fluorinated α-Al2O3(0001), with 10.2 F per nm², reaction Al* + F* + Hhfac(g) → Al(hfac)* + HF(g) at a top Al atom (originally bonded to 3 F and 3 O), in a rebuilt form of the surface, 1.37 nm² cell
functional: ωB97M-V//r2SCAN+rVV10
remark: not checked against measurements; the starting site has a lower form; the surface has many rebuilt forms, and lower ones may exist
reaction energy ΔE for taking up the ligand: -1.21 eV

bare monoclinic HfO2(-111), reaction Hf(OiPr)* + iPrOH(g) → Hf(OiPr)2* + H* (on O) at a top Hf atom (originally bonded to 6 O), 1.31 nm² cell
functional: ωB97M-V//r2SCAN+rVV10
remark: not checked against measurements
reaction energy ΔE for taking up the ligand: -1.90 eV

five-coordinate site of α-AlF3(01-12), reaction Al(acac)* + F* + Hacac(g) → Al(acac)2* + HF(g) at a top Al atom (originally bonded to 5 F), 1.92 nm² supercell
functional: rev-vdW-DF2//r2SCAN+rVV10
remark: not checked against measurements; a state may be metastable
reaction energy ΔE for taking up the ligand: 0.47 eV

β-phase ZrF4(100) with a single added ZrF4 unit, reaction ZrCl* + F* + HCl(g) → ZrCl2* + HF(g) at the added Zr atom (originally bonded to 6 F), 1.54 nm² supercell
functional: HSE06-D3(BJ)//r2SCAN+rVV10
remark: not checked against measurements
reaction energy ΔE for taking up the ligand: 0.20 eV